Simulation summary

Q: What does DFT-r2SCAN give for HP-KB3O5?
A: The gap slope with pressure is 191 meV/GPa, the computed gap slope with log volume is -9.19 eV, the computed least direct gap slope with log volume is -9.19 eV and the hydrostatic bulk modulus is 48.1 GPa.

Task: estimate the r²SCAN with spin–orbit coupling result for Na2Sc2TiSe6 (C2/m).
Answer: valence spin splitting 0.00 meV, valence spin splitting coefficient α 0.00 eV Å, conduction spin splitting 0.00 meV and conduction spin splitting coefficient α 0.00 eV Å

Task: estimate the DFT-r2SCAN result for ZnPdLaCa (F-43m).
Answer: absorption of a small sphere in water (400 to 700 nm) 25 μm²/μm³ and absorption of a small sphere in water (700 to 1350 nm) 11 μm²/μm³

Task: estimate the DFT-r2SCAN result for Ga5Ir2Y (Immm).
Answer: electrons per atom (filled shells, Y 4d) 1.9, band centre from the Fermi level (filled shells, Y 4d) -2.76 eV, electrons per atom (filled shells, Ir 5d) 8.1, band centre from the Fermi level (filled shells, Ir 5d) -3.07 eV, electrons per atom (filled shells, Ga 4s) 1.0 and band centre from the Fermi level (filled shells, Ga 4s) -7.00 eV

Task: estimate the DFT-r2SCAN result for Mo2MnMgN4 (P2/c).
Answer: shear modulus 151 GPa, Young's modulus 378 GPa, Poisson ratio 0.25, density 6.83 g/cm³, hydrostatic bulk modulus 255 GPa and universal anisotropy index 0.92

Q: What does DFT-r2SCAN give for GaZn2O2N (Cmc21)?
A: The electron effective mass is 0.20 m_e.

Q: What does DFT-r2SCAN give for Cr2ZnSrO8 (R-3)?
A: The gap slope with pressure is -5.3 meV/GPa, the computed gap slope with log volume is 0.33 eV, the computed least direct gap slope with log volume is 0.45 eV and the hydrostatic bulk modulus is 61.3 GPa.

Task: estimate the DFT-r2SCAN result for Hf8C5 (R-3m).
Answer: shear modulus 115 GPa, Young's modulus 283 GPa, Poisson ratio 0.24, density 12.5 g/cm³, hydrostatic bulk modulus 178 GPa and universal anisotropy index 0.21

Task: estimate the DFT-r2SCAN result for NiZrSi (P21/m).
Answer: volume 14.8 Å³/atom

Q: What does DFT-r2SCAN give for Zr4NdPr3O14 (R-3m)?
A: The electrons per atom (filled shells, O 2p) is 4.9 and the band centre from the valence band top (filled shells, O 2p) is -1.72 eV.

Task: estimate the r²SCAN+rVV10 result for β-glycine (C2H5O2N).
Answer: energy above hull 91 meV/atom, cohesive energy 4.40 eV/atom and density 1.68 g/cm³

Q: What does r²SCAN+rVV10 give for HoTe3 (Cmcm)?
A: The electrons per atom (filled shells, Ho 5d) is 2.0, the electrons per atom (filled shells, Te 5s) is 1.8, the band centre from the Fermi level (filled shells, Te 5s) is -11.21 eV, the electrons per atom (filled shells, Te 5p) is 4.2 and the band centre from the Fermi level (filled shells, Te 5p) is -2.85 eV.